Computed values

Within r2SCAN, Al4NiAg3 (R-3m) (remark: doubtful: it includes the strain energy of another functional's geometry) is found to have a mixing enthalpy with respect to R-3m AlAg and R-3m AlNi of 57.60 meV atom⁻¹.